Formula & Space group & Case & Theory & Result \\
\hline
Li2CdSiTe2Se2 & C2 & - & PET-OMAD-S (machine-learned potential) & bulk modulus 29 GPa \\
mitrofanovite Pt$_3$Te$_4$ & - & S$_{\mathrm{Te}}$ (site 1 of 2), substitution level 1/16 & optB88-vdW & D(E) averaged from about 0.4 eV below to about 0.4 eV above E$_F$ 0.343 states/eV per atom \\
Co3IrPt4Si4 & I-42m & - & DFT-PBEsol & D(E) averaged from about 0.4 eV below to about 0.4 eV above E$_F$ 0.790 states/eV per atom; alloy formation enthalpy from the P4/nmm parent compounds CoPtSi and IrPtSi 4.079 meV atom⁻¹ \\
tetragonal ScMnGe & No. 129 & (001) slab, t$_{film}$ = 13.4 Å & DFT (LDA) & D(E) averaged from about 0.2 eV below to about 0.2 eV above E$_F$ 0.578 states/eV per atom; DOS spin polarization near E$_F$ -32.90 %; largest single-site spin moment (m$_{max}$) 2.306 μB \\